DFT results

Q: What does DFT (r2SCAN) give for AlGaNb2O8 (space group Cm) (+0.5% uniaxial strain along [001])?
A: The volume is 12.1 Å³ per atom.